Computed values

- Pd5Ge (C2/m): DFT (r2SCAN) volume-normalized absorption cross section of a small nanosphere in water (400–700 nm) 18 μm²/μm³, volume-normalized absorption cross section of a small nanosphere in water (700–1350 nm) 3.9 μm²/μm³
- SrAu3Be (P4/nmm): DFT (r2SCAN) volume-normalized absorption cross section of a small nanosphere in water (400–700 nm) 21 μm²/μm³, volume-normalized absorption cross section of a small nanosphere in water (700–1350 nm) 5.6 μm²/μm³
- Lu3Pd2Ga9 (Immm): DFT (r2SCAN) volume-normalized absorption cross section of a small nanosphere in water (400–700 nm) 11 μm²/μm³, volume-normalized absorption cross section of a small nanosphere in water (700–1350 nm) 3.4 μm²/μm³
- Na5Mg2Tl4 (P2/m): DFT (r2SCAN) volume-normalized absorption cross section of a small nanosphere in water (400–700 nm) 27 μm²/μm³, volume-normalized absorption cross section of a small nanosphere in water (700–1350 nm) 4.2 μm²/μm³
- La5AuSn2 (Pbam): DFT (r2SCAN) volume-normalized absorption cross section of a small nanosphere in water (400–700 nm) 21 μm²/μm³, volume-normalized absorption cross section of a small nanosphere in water (700–1350 nm) 6.0 μm²/μm³
- Ca2YHfSb4 (P2/m): r2SCAN+rVV10 volume-normalized absorption cross section of a small nanosphere in water (400–700 nm) 18 μm²/μm³, volume-normalized absorption cross section of a small nanosphere in water (700–1350 nm) 7.4 μm²/μm³
- Ca2Pt7AlSi3 (I-4m2): DFT (r2SCAN) volume-normalized absorption cross section of a small nanosphere in water (400–700 nm) 16 μm²/μm³, volume-normalized absorption cross section of a small nanosphere in water (700–1350 nm) 4.1 μm²/μm³
- Sr2Ca2Pd3 (C2/m): DFT (r2SCAN) volume-normalized absorption cross section of a small nanosphere in water (400–700 nm) 32 μm²/μm³, volume-normalized absorption cross section of a small nanosphere in water (700–1350 nm) 8.2 μm²/μm³
- Sr2CuSi3 (Fmmm): DFT (r2SCAN) volume-normalized absorption cross section of a small nanosphere in water (400–700 nm) 10 μm²/μm³, volume-normalized absorption cross section of a small nanosphere in water (700–1350 nm) 6.0 μm²/μm³
- InBi2 (P21/m): r2SCAN+rVV10 volume-normalized absorption cross section of a small nanosphere in water (400–700 nm) 12 μm²/μm³, volume-normalized absorption cross section of a small nanosphere in water (700–1350 nm) 3.0 μm²/μm³
- Y3Mg3RhIr2 (P-62m): DFT (r2SCAN) volume-normalized absorption cross section of a small nanosphere in water (400–700 nm) 15 μm²/μm³, volume-normalized absorption cross section of a small nanosphere in water (700–1350 nm) 4.3 μm²/μm³
- ScPdCuZn (F-43m): DFT (r2SCAN) volume-normalized absorption cross section of a small nanosphere in water (400–700 nm) 29 μm²/μm³, volume-normalized absorption cross section of a small nanosphere in water (700–1350 nm) 2.8 μm²/μm³
- TiCoGa (P-62m): DFT (r2SCAN) volume-normalized absorption cross section of a small nanosphere in water (400–700 nm) 9.3 μm²/μm³, volume-normalized absorption cross section of a small nanosphere in water (700–1350 nm) 2.8 μm²/μm³
- ErRhSn (P-62m): DFT (r2SCAN) volume-normalized absorption cross section of a small nanosphere in water (400–700 nm) 12 μm²/μm³, volume-normalized absorption cross section of a small nanosphere in water (700–1350 nm) 6.1 μm²/μm³
- Zr6Pb2O (P4/mnc): DFT (r2SCAN) volume-normalized absorption cross section of a small nanosphere in water (400–700 nm) 15 μm²/μm³, volume-normalized absorption cross section of a small nanosphere in water (700–1350 nm) 4.9 μm²/μm³
- Y8ZnSe4S3 (R-3m): DFT (r2SCAN) volume-normalized absorption cross section of a small nanosphere in water (400–700 nm) 36 μm²/μm³, volume-normalized absorption cross section of a small nanosphere in water (700–1350 nm) 10 μm²/μm³